formula; symmetry; case; functional; result
ZrIr; No. 63; -; DFT (PBEsol); average DOS within approximately ±0.2 eV of the Fermi level 0.785 states/eV per atom
MgPd2Cu; Fm-3m; -; HSE03; average DOS within approximately ±0.2 eV of the Fermi level 0.135 states/eV per atom
Co2HfSi2; I4/mmm; +0.75% biaxial strain in the (100) plane; r2SCAN meta-GGA; "average DOS within approximately ±0.2 eV of the Fermi level 0.424 states/eV per atom; E_strain 1.690 meV/atom; average in-plane normal stress (+ tensile, − compressive) 2.784 GPa"
Cu4P; I4/m; on the lattice of Cu4As; SOGGA; average DOS within approximately ±0.2 eV of the Fermi level 0.316 states/eV per atom
1T-vanadium(IV) selenide; -; sheared by +3% between the [1-100] and [11-20] axes; DFT-LDA; "average DOS within approximately ±0.2 eV of the Fermi level 0.739 states/eV per atom; average Fermi velocity 3.263 10⁵ m/s; DOS spin polarization near E_F 0.86 %; maximum local spin moment 0.148 μ_B"
beta-wolfram; -; biaxially strained by -1.5% in the (001) plane; DFT (PBEsol); "average DOS within approximately ±0.2 eV of the Fermi level 0.316 states/eV per atom; E_strain 16.78 meV/atom; average in-plane normal stress (+ tensile, − compressive) -11.54 GPa"
Fr2WOCl5; No. 107; under 4 GPa pressure; TASK; average DOS within approximately ±0.2 eV of the Fermi level 0.431 states/eV per atom
NbCd3; Pm-3m; -; HSE06 hybrid DFT; "average DOS within approximately ±0.2 eV of the Fermi level 0.357 states/eV per atom; average Fermi velocity 5.766 10⁵ m/s"
PdIn; Pm-3m; +2% biaxial strain in the (111) plane; DFT (PBEsol); "average DOS within approximately ±0.2 eV of the Fermi level 0.365 states/eV per atom; average Fermi velocity 9.683 10⁵ m/s; E_strain 8.139 meV/atom; average in-plane normal stress (+ tensile, − compressive) 4.086 GPa"
Y3InN; No. 221; -; BEEF-vdW; "average DOS within approximately ±0.2 eV of the Fermi level 0.421 states/eV per atom; arithmetic mean of the Voigt and Reuss shear moduli 64.26 GPa; Hill-averaged Young's modulus 154.4 GPa; elastic stiffness coefficient c11 172.6 GPa; elastic stiffness coefficient c12 42.98 GPa; elastic stiffness coefficient c44 63.89 GPa"
Ga4PN2Sb; No. 115; -; r2SCAN meta-GGA; average DOS within approximately ±0.2 eV of the Fermi level 0.243 states/eV per atom
Hf2MoPd; No. 123; -; r2SCAN meta-GGA; "average DOS within approximately ±0.2 eV of the Fermi level 0.619 states/eV per atom; average Fermi velocity 4.416 10⁵ m/s"